First-principles data

Q: What does DFT-HSE06 give for an O vacancy near the interface in HfO2/SiO2/Si(110) (0.1 Å into the amorphous HfO2 from interface 2, the first interface of SiO2 with HfO2, at a site bonded to 2 Hf + 1 Si) (remark: one site in one model; this method missed its lab check)?
A: The transition level above valence band of Si (+1/0) is 0.78 eV, the transition level below conduction band of Si (+1/0) is 0.35 eV, the transition level above valence band of amorphous SiO2 (+1/0) is 4.49 eV, the transition level below conduction band of amorphous SiO2 (+1/0) is 2.98 eV, the transition level above valence band of amorphous HfO2 (+1/0) is 3.62 eV and the transition level below conduction band of amorphous HfO2 (+1/0) is 1.93 eV.